Calculated properties

PBE+D3(BJ) predicts that trigonal TiMoS$_{2}$Se$_{2}$ (space group P3m1, #156) (with the lattice vectors of WMoS$_{2}$Se$_{2}$) has a DOS within ~0.2 eV of E$_{F}$ of 0.254 states/eV per atom. GGA-PBEsol gives tetragonal CuW (space group P4/mmm, #123) (remark: without LO-TO splitting) a highest Γ-point phonon frequency of 245 1/cm.